Computed values

NiRhB in F-43m
functional: r²SCAN
real dielectric function ε_1(633 nm): -11
Im(ε) at 633 nm: 18

Y4ZrAs5 in I4/m
functional: r²SCAN
real dielectric function ε_1(633 nm): 10
Im(ε) at 633 nm: 10

Ca2AgAu in No. 26
functional: r²SCAN
real dielectric function ε_1(633 nm): -7.0
Im(ε) at 633 nm: 8.7

BaZnBiF in P4/nmm
functional: r2SCAN+rVV10
real dielectric function ε_1(633 nm): 18
Im(ε) at 633 nm: 2.4

La2Pd4Ga3 in No. 64
functional: r²SCAN
real dielectric function ε_1(633 nm): -3.1
Im(ε) at 633 nm: 17

MgPdZn in No. 63
functional: r²SCAN
real dielectric function ε_1(633 nm): -15
Im(ε) at 633 nm: 11

Y4SnPS2 in No. 10
functional: r²SCAN
real dielectric function ε_1(633 nm): 4.5
Im(ε) at 633 nm: 7.9

Sc3ZrPt12 in P4/mmm
functional: r²SCAN
real dielectric function ε_1(633 nm): 20
Im(ε) at 633 nm: 34

Ba2CaSn2 in No. 12
functional: r²SCAN
real dielectric function ε_1(633 nm): 11
Im(ε) at 633 nm: 17

Mg2ZrTi in No. 99
functional: r²SCAN
real dielectric function ε_1(633 nm): -5.0
Im(ε) at 633 nm: 28

Pd2RhSb in No. 216
functional: r²SCAN
real dielectric function ε_1(633 nm): -7.4
Im(ε) at 633 nm: 13

La2Ni4GaSn3 in No. 115
functional: r²SCAN
real dielectric function ε_1(633 nm): -2.3
Im(ε) at 633 nm: 12

BaCaMg2Ge2 in No. 164
functional: r²SCAN
real dielectric function ε_1(633 nm): 11
Im(ε) at 633 nm: 20

YAgAuZn in No. 216
functional: r²SCAN
real dielectric function ε_1(633 nm): -11
Im(ε) at 633 nm: 8.0

BaZr2N3 in Immm
functional: r²SCAN
real dielectric function ε_1(633 nm): 3.0
Im(ε) at 633 nm: 4.5

breithauptite (nickel monoantimonide)
functional: r²SCAN
real dielectric function ε_1(633 nm): -6.2
Im(ε) at 633 nm: 15